* yttrium scandium sulfide (YScS2) in R-3m: phonons alone in r2SCAN, at 300 K r2SCAN electron mean free path at 300 K, including any spin-orbit correction 3.3 nm, resistivity due to phonon scattering at 300 K, calculated with the r2SCAN functional and any correction for spin-orbit interaction 30.61 μΩ·cm
* potassium lithium sulfide (KLiS) in P4/nmm, (001) facet: r²SCAN surface energy γ 0.19 J m-2
* Al2O3 in Pbcn, (211) surface: r²SCAN surface energy γ 1.84 J m-2 [measured: Al2O3 (phase not stated): mean surface energy = 0.905 J/m² (face)]
* intermetallic ZrNiIr in Imma, (100) facet, spin-unpolarized: r²SCAN surface energy γ 2.31 J m-2
* TaNbO4 in P21: a calculation of effective masses (r2SCAN on HSE06's structure, without spin-orbit coupling) m*_DOS,e 1.56 m_e, hole density-of-states effective mass 3.38 m_e, average hole effective mass 3.01 m_e, closest approach in energy of the next band to the lowest conduction band in the vicinity of the CBM 0.00 eV, effective electron mass m_n* in the direction of lowest mass 0.49 m_e, m*_e along the heaviest axis 1.34 m_e
* intermetallic LaAu in Pnma: r²SCAN shear modulus 18 GPa, Young's modulus 51 GPa
* indium gallium telluride (InGaTe) in Imma: r²SCAN density ρ 6.01 g/cm³, energy relative to competing phases 117 meV atom⁻¹, cohesive energy 2.71 eV atom⁻¹, DOS at the Fermi level 0.18 per eV per atom
* CuInGeSe4 in I-4: r2SCAN+rVV10 atomic volume 25.1 Å3/atom